baddeleyite-type HfO2, Sc_Hf-H_i pair, charge +1, spin 1/2, about C1 symmetry, nucleus: Sc with 7 O at 2.10 to 2.27 Å and 1 H at 2.27 Å, part of the defect, 2.27 Å from the atom with the most spin / PBEsol on HSE06 geometries (remark: transition-metal guests' couplings missed their lab check) / isotropic ⁴⁵Sc hyperfine coupling constant A_iso -6.63 MHz / (A_∥ − a_iso)/2 for the ⁴⁵Sc nucleus 0.00 MHz